Calculated properties

| Formula | Space group | System | Method | Remark | Result |
|---|---|---|---|---|---|
| Ti6Ga2N | #139 | - | MACE-MPA-0 (machine-learned potential) | doubtful | wavenumber of the lowest-lying optical phonon at the Brillouin zone centre (negative if imaginary) 108.0 1/cm |
| V2CGe MAX phase | - | - | r2SCAN meta-GGA | - | V/N 11.7 A^3/atom |
| Li2GeSTe2 | P3m1 | - | PET-OMat-S (machine-learned potential) | without LO-TO splitting | maximum zone-center phonon frequency (no LO-TO splitting) 287 1/cm |
| D03 triiron silicide | - | under uniaxial strain of -1.2% in the [110] direction | MACE-MPA-0 (machine-learned potential) | - | strain energy Es 1.191 meV/atom; applied uniaxial stress (σ > 0 for tension) -2.815 GPa |